Computed values

baddeleyite-type hafnium dioxide, oxygen–hafnium divacancy (VO–VHf), on the O site with 3 Hf neighbours at a mean 2.08 Å, net spin 1 μB at charge +1 and 0 μB at charge 0; DD-r²SCAN (remark: such values missed their lab check); Franck–Condon relaxation energy in charge state +1 after a vertical transition from charge state 0: 1.60 eV; S_HR in charge state +1, from the geometry of charge state 0: 66; ħω_eff, charge state q = +1, along the +1/0 configuration coordinate: 21 meV; Franck–Condon relaxation energy in charge state 0 after a vertical transition from charge state +1: 1.70 eV; S_HR in charge state 0, from the geometry of charge state +1: 54; ħω_eff, charge state q = 0, along the +1/0 configuration coordinate: 28 meV
the intermediate in the aqueous cleavage of the Sn-O bond of Sn(OH)3-OSn(OH)3 (a cluster model of SnO2) by H3PO4, 3 further explicit waters, etchant at 1 mol/L, a path on which the metal first binds the new group; at this point: with the bond whole and a new group other than water on the metal; B3LYP-D4/C-PCM; distance between the central Sn and the leaving O: 2.135 Å
Mg diffusion in bulk Mo; PBEsol (remark: the same calculation in r2SCAN missed its lab check); activation enthalpy of diffusion, including any defect formation enthalpy: 4.15 eV
HF attack on a SiF₃-OSi(OH)₃ cluster representing SiO₂ with Si–O bond rupture in aqueous medium, 1 further explicit water, etchant at 1 mol/L, associative path; LC-ωPBE-D3(BJ)/SMD//B3LYP-D4 (remark: this method missed its lab check; rough, as its top isn't a saddle); maximum Gibbs energy rise from the reactants or any minimum to a later transition state at 25 °C: 43.5 kJ mol⁻¹; log10 of the reaction rate per bond in 1/s from the Eyring equation at 25 °C with 1 M etchant: 5.2
gas-phase dissociation BMe2(dmp) → BMe(dmp) + CH3, dmp: 3-dimethylaminopropyl; ωB97M-V//ωB97X-D3(BJ) (remark: not checked against measurements); ΔE_diss(0 K): 4.14 eV
OH-terminated α-cristobalite SiO₂(101) with 4.9 OH nm⁻² as single silanols, reaction O-SiMe(NMe2)2* + NH3 → O-SiMe(NH2)(NMe2)* + HNMe2 (co-reactant's ligand exchange; following O-H* + SiMe(NMe2)3 → O-SiMe(NMe2)2* + HNMe2; the grafted Si is bonded to one O of the surface), 1.63 nm² cell; RPBE//r²SCAN+rVV10 (remark: not checked against measurements); adsorption energy E_ads of the reactant (negative = exothermic): -0.34 eV; energy of the separated products relative to the separated reactants: -0.31 eV; overall reaction energy at the most favourable site found (isolated reactants → isolated products): -0.28 eV; reaction energy ΔE from non-interacting reactants to adsorbed products, desorption not included: -0.28 eV; gaseous product desorption energy: -0.02 eV
Si2H6 adsorbed on Ir(111) precovered with 7.8 Cl per nm², 1.03 nm² cell; optB88-vdW//rev-vdW-DF2 (remark: the same calculation in rev-vdW-DF2 missed its lab check on clean surfaces; the layer rearranges into a higher form than its reference, and a lower one may exist; a pose with a barely broken bond is lower; an adsorbed state may be short-lived; it may split as it lands; the search may have missed a lower arrangement of the layer); binding energy to the surface (negative if bound): -0.63 eV
H-capped Si(110) (one H per first-layer Si) functionalized with 7.2 F per nm² by displacement of H, recoil ejection of F from the surface, kick along the outward normal to the F atom, which has 1 F-Si bond to the surface and lies 0.03 Å below the highest atom, 1.25 nm² cell at 0 K; r²SCAN+rVV10 on r²SCAN geometries (remark: the same calculation in r2SCAN missed its lab check on differences between elements' cohesive energies); ΔE for removal of neutral F to infinity (all atoms frozen): 5.71 eV
reaction AlCl3* → AlCl2* + Cl* on Al-terminated θ-CuAl2(001) precovered with 2.2 acac per nm², 1.83 nm² cell, acac: acetylacetonate; r²SCAN+rVV10//rev-vdW-DF2 (remark: the same calculation in rev-vdW-DF2 missed its lab check on clean surfaces' barriers; the saddle has no imaginary mode on a rigid slab; the surface itself rearranges; counts from the reactant's rearranged layer; the top may be too high, as its layer is in a higher form than the reactant's); apparent activation barrier, referenced to the gas-phase reactant: -1.43 eV
reaction Rh(hfac)(CO)2* → Rh(CO)2* + hfac* on Rh(111) precovered with 10.2 Si per nm², 1.57 nm² cell, hfac: hexafluoroacetylacetonate; harmonic transition-state theory on RPBE//rev-vdW-DF2 (remark: may be too fast, as any rise to the separated fragments isn't counted); log10 of the reactive sticking probability at 300 °C: 0.0
non-crystalline In–Ga–Zn oxide with [In]:[Ga]:[Zn] = 3:1:1, O atom (neighbours Ga at 1.87 Å (which has 5 O), Zn at 1.91 Å (4 O), In at 2.07 Å (6 O); 2.4 Å from the defect) at an O vacancy holding one H (charge +1; as H on metal; the missing O was bonded to 1 In and 2 Ga; nearest metals Ga at 1.9 Å, Ga at 2.2 Å, In at 2.8 Å, In at 3.4 Å and In at 3.5 Å); r²SCAN ΔSCF (remark: not checked against measurements; a learned potential made the glass; without the cell's charged background, about 0.2 eV higher per unit of positive charge); O 1s XPS binding energy shift vs. the mean over O atoms in the defect-free film: -0.32 eV
non-crystalline In–Ga–Zn oxide with [In]:[Ga]:[Zn] = 1:4:1, Ga atom (neighbours O at 1.88, 1.89, 2.02 and 2.06 Å; H at 1.66 Å; nearest metal Zn at 3.04 Å; 1.66 Å from the defect) at interstitial H (charge -1; as H on metal; nearest metals Ga at 1.7 Å, Ga at 1.8 Å, Ga at 2.6 Å, Zn at 2.7 Å and In at 3.1 Å); r²SCAN ΔSCF (remark: not checked against measurements; a learned potential made the glass; usually not the lowest form at this charge; without the cell's charged background, about 0.2 eV higher per unit of positive charge); Ga 2p XPS binding energy shift vs. the mean over Ga atoms in the defect-free film: -0.04 eV
amorphous In-Ga oxide (In:Ga = 1:1), O atom (bonded to 1 In and 2 Ga; 3.95 Å from the defect) at interstitial H (charge +1; as a hydroxyl; nearest metals In at 2.5 Å, Ga at 2.5 Å, Ga at 2.7 Å, Ga at 3.1 Å and Ga at 3.1 Å); r2SCAN (remark: not checked against measurements; a learned potential made the glass; includes a lasting rearrangement of the glass; without the cell's charged background, about 0.2 eV higher per unit of positive charge; with the core hole its sign may differ); initial-state ΔBE(O 1s) vs. the O mean in the defect-free film: 0.52 eV; initial-state oxygen 1s core-electron binding energy minus that of the same atom without the defect: 0.07 eV
zircon (ZrSiO₄), Y–Y defect pair (YZr–YZr), in its lowest form at each charge; HSE06 (remark: the spin is unsure; the supercell may bias an open shell's anisotropy; not checked against measurements); formation energy sensitivity to equibiaxial tensile strain in the (001) plane for the defect with charge 0, ∂E_form/∂ε: -343 meV/%; lowest slope of formation energy vs. tensile strain among defect orientations, uniaxial stress along [100], charge 0: -212 meV/%; highest slope of formation energy vs. tensile strain among defect orientations, uniaxial stress along [100], charge 0: -116 meV/%
the gas-phase ion-pair formation e⁻ + InMe2(iPr-amd) → InMe(iPr-amd)⁺ + CH3⁻ + e⁻, iPr-amd: N,N'-diisopropylacetamidinato; PBE0-D3(BJ)//ωB97X-D3(BJ) (remark: not checked against measurements); reaction threshold energy from thermochemistry at 0 K: 8.03 eV
gas-phase abstraction Ni(Me-amd)2 + OH → Ni(CH3NC(CH3)NCH2)(Me-amd) + H2O, Me-amd: N,N'-dimethylacetamidinate; PBE0-D3(BJ)//ωB97X-D3(BJ) (remark: the same calculation in ωB97M-V missed its lab check on transition metals' reaction enthalpies; spin-contaminated); ΔH of reaction at 298 K: -143.6 kJ mol⁻¹